Q: What does r²SCAN give for CsTl2F7 (Cmmm)?
A: The mean atoms-in-molecules (AIM) basin volume for Cs is 35.0 Å³, the mean atoms-in-molecules (AIM) basin volume for Tl is 14.3 Å³ and the mean atoms-in-molecules (AIM) basin volume for F is 15.3 Å³.

Task: estimate the r²SCAN result for RbNaAs2O6 (C2/c).
Answer: mean atoms-in-molecules (AIM) basin volume for Rb 24.2 Å³, mean atoms-in-molecules (AIM) basin volume for Na 10.2 Å³, mean atoms-in-molecules (AIM) basin volume for As 8.7 Å³ and mean atoms-in-molecules (AIM) basin volume for O 18.5 Å³

Q: What does r2SCAN+rVV10 give for Ni2IrSe6 (C2/m)?
A: The mean atoms-in-molecules (AIM) basin volume for Ni is 10.6 Å³, the mean atoms-in-molecules (AIM) basin volume for Ir is 17.1 Å³ and the mean atoms-in-molecules (AIM) basin volume for Se is 21.7 Å³.

Q: What does r²SCAN give for FeNi12Rh5 (Cmmm)?
A: The mean atoms-in-molecules (AIM) basin volume for Fe is 9.9 Å³, the mean atoms-in-molecules (AIM) basin volume for Ni is 10.8 Å³ and the mean atoms-in-molecules (AIM) basin volume for Rh is 14.2 Å³.

Q: What does r²SCAN give for EuTmCuS3 (Cmcm)?
A: The mean atoms-in-molecules (AIM) basin volume for Eu is 19.8 Å³, the mean atoms-in-molecules (AIM) basin volume for Tm is 13.9 Å³, the mean atoms-in-molecules (AIM) basin volume for Cu is 12.7 Å³ and the mean atoms-in-molecules (AIM) basin volume for S is 26.0 Å³.

Task: estimate the r2SCAN+rVV10 result for Ta3MoSeS7 (R3m).
Answer: mean atoms-in-molecules (AIM) basin volume for Ta 12.5 Å³, mean atoms-in-molecules (AIM) basin volume for Mo 13.4 Å³, mean atoms-in-molecules (AIM) basin volume for Se 23.8 Å³ and mean atoms-in-molecules (AIM) basin volume for S 22.8 Å³

Q: What does r2SCAN+rVV10 give for Tl3Cu2SnBr9 (P-3m1)?
A: The mean atoms-in-molecules (AIM) basin volume for Tl is 32.5 Å³, the mean atoms-in-molecules (AIM) basin volume for Cu is 11.8 Å³, the mean atoms-in-molecules (AIM) basin volume for Sn is 16.8 Å³ and the mean atoms-in-molecules (AIM) basin volume for Br is 32.0 Å³.

Task: estimate the r²SCAN result for Co2Ni5Ir2 (P-1).
Answer: mean atoms-in-molecules (AIM) basin volume for Co 10.0 Å³, mean atoms-in-molecules (AIM) basin volume for Ni 10.6 Å³ and mean atoms-in-molecules (AIM) basin volume for Ir 15.7 Å³

Q: What does r²SCAN give for MnPd3Pt3 (R-3)?
A: The mean atoms-in-molecules (AIM) basin volume for Mn is 10.2 Å³, the mean atoms-in-molecules (AIM) basin volume for Pd is 14.8 Å³ and the mean atoms-in-molecules (AIM) basin volume for Pt is 16.8 Å³.

Q: What does r²SCAN give for BiScO3 (P2_1/c)?
A: The mean atoms-in-molecules (AIM) basin volume for Bi is 19.7 Å³, the mean atoms-in-molecules (AIM) basin volume for Sc is 8.5 Å³ and the mean atoms-in-molecules (AIM) basin volume for O is 13.9 Å³.

Task: estimate the r²SCAN result for Zr6FeAl2 (P-62m).
Answer: mean atoms-in-molecules (AIM) basin volume for Zr 18.5 Å³, mean atoms-in-molecules (AIM) basin volume for Fe 21.6 Å³ and mean atoms-in-molecules (AIM) basin volume for Al 25.1 Å³

Task: estimate the r²SCAN result for La2Pd4GaAl3 (P-4m2).
Answer: mean atoms-in-molecules (AIM) basin volume for La 22.1 Å³, mean atoms-in-molecules (AIM) basin volume for Pd 26.6 Å³, mean atoms-in-molecules (AIM) basin volume for Ga 16.8 Å³ and mean atoms-in-molecules (AIM) basin volume for Al 9.9 Å³